Calculated properties

A (112) slab of Rb$_{2}$HgZn$_{2}$GeTe$_{6}$ (space group #15) was studied in r²SCAN+rVV10, where its surface energy equals 0.3 J/m2. The (11-1) surface of Nd4Zn12PbSnGe4 (space group Pm) was studied in r2SCAN, where its surface energy equals 1.0 J/m2.